DFT results

Calculations on a (001) film of Sr2TcO4 (about 13 Å thick, with Pb for the outermost Sr) with r2SCAN yield a DOS within ~0.2 eV of E$_{F}$ of 0.330 states/eV per atom.

With r2SCAN, we obtain for Lu$_{2}$AuCu (Pmc2$_{1}$) a K$_{0}$ of 91 GPa.

Calculations on tin-site rhenium in fluorite-type PtSn$_{2}$ (sublattice concentration 1/16) with PBEsol yield a DOS within ~0.4 eV of E$_{F}$ of 0.457 states/eV per atom, a spin polarization ratio near the Fermi energy of 0.38 %, a net spin magnetic moment per cell of 1.119 μB and a maximum spin magnetic moment on a single atom of 0.749 μB.

With HSE06, we obtain for cadmium-site gallium (site 6 of 7) in ordered Mg$_{0.125}$Cd$_{0.875}$S$_{0.125}$Se$_{0.875}$ (P3m1) (sublattice concentration 1/21) (remark: doubtful: it includes the strain energy of another functional's geometry) a substitution energy E$_{sub}$ of 1.2 eV.

With HSE06, we obtain for the (100) surface of Ag4Zn3 (I4/mmm) (6.1 Å film) (remark: doubtful: it includes the strain energy of another functional's geometry) an E$_{surf}$ of 0.9 J m-2.

Calculations on neutral antisite zirconium on the hafnium sublattice (site 3 of 3) in Hf$_{6}$ZrN$_{7}$ (C2/m) (42-atom host supercell, chemical potentials taken from the elemental phases) with r2SCAN+SOC (remark: doubtful: it includes the strain energy of another functional's geometry) yield an E$_{form}$ of -0.2 eV.

With SevenNet-0 (machine-learned potential), we obtain for a Ca$_{6}$PdAu$_{5}$(010) slab (Cmmm) (22.6 Å thick film) an E$_{surf}$ of 0.4 J m-2.

Calculations on a neutral tin vacancy in Sr$_{3}$Ir$_{4}$Sn$_{4}$ (I$\bar{4}$2m) (33-atom supercell) with r2SCAN yield a mean outward relaxation of the nearest neighbours around the defect of 0.110 Å and a max. displacement of host atoms of 0.850 Å.

With HISS, we obtain for AgCd$_{2}$GaSe$_{4}$ (I$\bar{4}$2m) an electron effective mass m* of 0.13 m_0.

Calculations on the (101) surface of Ca3Ag2 (P4/mbm) (11.4 Å film) with HSE12s yield an E$_{vac}$ − E$_{F}$ of 3.0 eV.

With HSE06, we obtain for scandium-site hafnium (8-fold site) in Sc$_{4}$Pt$_{2}$PdAg (R$\bar{3}$m) (sublattice concentration 1/16) a substitution energy E$_{sub}$ of 0.6 eV.

Calculations on nitrogen-site sulfur (site 1 of 4) in GeSiN$_{2}$O (Pc) (sublattice concentration 1/16) with HSE06 yield a calculated largest gap near E$_{F}$ of 2.320 eV, a calculated gap between the highest occupied and lowest unoccupied levels of 1.242 eV, a net spin magnetic moment per cell of 1 μB and a maximum spin magnetic moment on a single atom of 0.187 μB.

With HSE06, we obtain for Pd$_{2}$AuAgSn$_{4}$ (P$\bar{3}$m1) a DOS within ~0.4 eV of E$_{F}$ of 0.337 states/eV per atom.

With HSE06, we obtain for a thin film exposing the (101) face of GdCo$_{2}$B$_{2}$ (roughly 10 Å in thickness, outermost Co sites occupied by Ir) a DOS within ~0.2 eV of E$_{F}$ of 0.232 states/eV per atom, a spin polarization ratio near the Fermi energy of 37.91 % and a maximum spin magnetic moment on a single atom of 7.096 μB.

With r2SCAN-L, we obtain for neutral antisite palladium on the niobium sublattice (8-fold site) in Nb$_{8}$Pd (I4/mmm) (supercell of 27 atoms, under palladium-rich conditions) (remark: doubtful: it includes the strain energy of another functional's geometry) an E$_{form}$ of -0.2 eV.

With MACE-MPA-0 (machine-learned potential), we obtain for ordered Na$_{0.25}$Li$_{0.75}$RuO$_{2}$ (C2/m) a polycrystalline shear wave velocity of 3.242 km s⁻¹ and a θ$_{D}$ from the mean sound velocity of 508.2 K.

Calculations on tungsten-site antimony in wolframite NiWO$_{4}$ (sublattice concentration 1/4) with CAM-B3LYP (remark: not the ground state) yield a calculated gap between the highest occupied and lowest unoccupied levels of 4.445 eV, a net spin magnetic moment per cell of 7 μB and a maximum spin magnetic moment on a single atom of 1.754 μB.

Calculations on a neutral Al-on-Hf antisite in HfCu2Al (P63/mmc) (32-atom cell) with r2SCAN yield a DOS within ~0.4 eV of E$_{F}$ of 0.357 states/eV per atom.

Calculations on neutral interstitial barium in Ba$_{2}$S (P4/nmm) (supercell of 24 atoms, under sulfur-rich conditions) with r2SCAN yield an E$_{form}$ of 4.1 eV.

With SevenNet-0 (machine-learned potential), we obtain for Y$_{2}$Sc$_{4}$Ge$_{3}$O$_{2}$ (I4/mmm) an isotropic shear modulus μ (Hill approximation) of 30.60 GPa, a VRH-averaged elastic modulus E of 81.61 GPa, an elastic stiffness c11 of 129.5 GPa, an elastic stiffness c12 of 81.97 GPa, an elastic stiffness c13 of 53.77 GPa and an elastic stiffness c33 of 108.7 GPa.

Calculations on a free-standing 2D crystal of TeAsI (P2$_{1}$/m) (4 ML) with r2SCAN+D3(BJ) yield an energy of cleavage of 0.3 J m-2.

Calculations on a Ca$_{2}$Ni(001) slab (Cmcm) (11.9 Å thick film) with HSE06 yield a calculated E$_{gap}$ of 0.0 eV.

With r2SCAN+SOC, we obtain for Sr$_{2}$TaNb$_{4}$CO$_{8}$ (C2) (two solute atoms far from each other) (remark: doubtful: it includes the strain energy of another functional's geometry) an E$_{int}$ of the pair (< 0 for attraction) of 0.195 eV.

With PBEsol, we obtain for Mg$_{3}$Y$_{4}$Bi (R$\bar{3}$m) a lowest zone-centre optic mode frequency (negative when imaginary) of 64.37 cm-1.

With PBEsol, we obtain for Zr$_{3}$Pt$_{3}$ZnGa$_{2}$ (Amm2) a calculated E$_{gap}$ of 0.0 eV.

Calculations on copper-site iridium in La$_{2}$CuO$_{4}$ (Cmce) (sublattice concentration 1/4) with r2SCAN+SOC yield a DOS within ~0.4 eV of E$_{F}$ of 0.115 states/eV per atom.

Calculations on CaLaPt$_{4}$ (F$\bar{4}$3m) with r2SCAN yield a lattice parameter a of 7.742 Å.

Calculations on a neutral silver vacancy in HfPd$_{2}$Ag (P4/mmm) (32-atom supercell) with r2SCAN yield a mean outward relaxation of the nearest neighbours around the defect of -0.044 Å and a max. displacement of host atoms of 0.087 Å.

Calculations on neutral interstitial hydrogen in TiNbCo$_{6}$ (Fm$\bar{3}$m) (32-atom host supercell, chemical potentials taken from the elemental phases) with r2SCAN (remark: doubtful: the cells may be in different spin or electronic states, so their differences needn't come from the stated change) yield an E$_{form}$ of -0.3 eV.

Calculations on Br substituting for O (5-fold site) in LaFeO3 (Pnma) (1 in 24) with HISS yield a maximum spin magnetic moment on a single atom of 4.194 μB.

With LDA, we obtain for Cu substituting for Zn (next to 4 Ir and 4 Zn) in TaIrZn2 (F-43m) (1 in 16) (remark: doubtful: it includes the strain energy of another functional's geometry) a substitution energy E$_{sub}$ of 0.5 eV.

With rev-vdW-DF2, we obtain for a sheet of NbSe2Cl2 (P-1) (1 layer) a calculated E$_{gap}$ of 1.2 eV.